Simulation summary

Calculations on Al3La2 (#64) with DFT-r2SCAN yield an average Bader volume of La of 26.1 Å^3 and an average Bader volume of Al of 25.4 Å^3. With DFT-r2SCAN, we obtain for NpRu2RhB2 (Cmmm) an average Bader volume of Np of 18.5 Å^3, an average Bader volume of Ru of 14.8 Å^3, an average Bader volume of Rh of 15.1 Å^3 and an average Bader volume of B of 7.6 Å^3.